linear response in PBEsol predicts that Ti2MoC3 [Pnma, #62] has a λep of 1.01.

linear response in PBEsol predicts that CoPd2Te2 [C2, #5] has a λep of 0.39.

linear response in PBEsol predicts that TiCd2 [P6/mmm] has a λep of 0.41.